Calculated properties

Calculations on the band of the C-C stretch of CH bonded to two C and Ru (the higher in wavenumber of 2 such; 2 modes per cell) at the reacting site before the step O-H* + O-Ru(C5H5)* → (O)2Ru* + CpH (earlier: RuCp2 binds at O-H and loses Cp as CpH) on amorphous SiO2 slab bearing 4.1 OH per square nanometer of surface (in-plane cell area of 1.5 nm²) with GGA-PBEsol (remark: such values missed their lab check in r2SCAN+rVV10; one small patch, and a learned potential made the glass) yield a harmonic wavenumber (intensity-weighted mean) of 1352 cm-1.